Simulation summary

- an O vacancy with added 2 H near the interface of SiO2 on Si(001) (model 3), 5.6 Å into the amorphous SiO2 from interface 1: TASK (remark: one site in one model; one charge is only metastable; the passivant doesn't stay bonded at the defect; includes a wider rearrangement of the stack; its depth differs with its charge; the same calculation in HSE06 missed its lab check) transition level above valence band of Si (+2/0) -1.89 eV